Simulation summary

| Compound | Symmetry | Case | Method | Remark | Substitution energy [eV] |
|---|---|---|---|---|---|
| TaWO₄ | #187 | vanadium-for-Ta substitution, substituted fraction x = 1/4 | rVV10 | - | -0.03 |
| GST-124 (GeSb₂Te₄) | #160 | Sn-for-Sb substitution (SnSb) (site 2 of 2), substituted fraction x = 1/8 | rev-vdW-DF2 | - | -0.37 |
| TiSTe | - | P-for-S substitution (PS) in a sheet, +3% in-plane biaxial strain, 1 in 12 substituted | PET-OMAD-S (machine-learned potential) | - | 1.64 |
| CuBrI | P-4m2 | Te substituting for Br, 1 in 8 | rVV10 | doubtful: it includes the strain energy of another functional's geometry | 1.17 |
| IrCo₂NiAl₄ | #123 | Fe-for-Ni substitution (FeNi), substituted fraction x = 1/4 | PET-OMat-S (machine-learned potential) | - | 0.46 |
| ordered ZnS₀.₈Se₀.₂ | #82 | Hg-for-Zn substitution (HgZn) (next to 4 S), substituted fraction x = 1/15 | DFT (r2SCAN) | doubtful: it includes the strain energy of another functional's geometry | 1.64 |
| tin(IV) sulfide (SnS₂) | - | Br-for-S substitution (BrS) in a sheet, substituted fraction x = 1/24 | DFT (PBE) | doubtful | -0.15 |
| CaMgF4 | P4/mmm | Ag substituting for Ca, 1 in 4 | vdW-DF2 | doubtful: it includes the strain energy of another functional's geometry | 9.50 |
| In₂GaSb₃ | #156 | Cd-for-In substitution (CdIn) (site 1 of 2), substituted fraction x = 1/8 | PET-OMat-S (machine-learned potential) | - | 0.36 |
| CuCo₂BiO₄ | #2 | Pd-for-Cu substitution (PdCu), substituted fraction x = 1/4 | r2SCAN+rVV10 | doubtful: it includes the strain energy of another functional's geometry | -0.70 |
| KNa3In2Al2 | P-4m2 | Pb substituting for In (site 2 of 2), 1 in 8 | PBE+D3 | - | 0.17 |
| ordered In₀.₂Ga₀.₈Sb | #8 | Al-for-Ga substitution (AlGa) (site 2 of 4), substituted fraction x = 1/12 | DFT (PBEsol) | - | 0.03 |
| ThCr2Si2-type YIr₂Si₂ | - | Sn-for-Si substitution (SnSi), substituted fraction x = 1/10 | r2SCAN+SOC | doubtful: it includes the strain energy of another functional's geometry | 2.00 |
| ordered ScIn₀.₅Ga₀.₅O₃ | #146 | Si-for-Ga substitution (SiGa), substituted fraction x = 1/4 | PET-OMat-S (machine-learned potential) | - | -1.35 |
| ZrMoN₂ | #187 | B-for-N substitution (BN), substituted fraction x = 1/18 | DFT (PBEsol) | - | 0.90 |
| Zn₃Si₂GeN₆ | #157 | Al-for-Si substitution (AlSi), substituted fraction x = 1/6 | DFT (PBE) | - | -0.65 |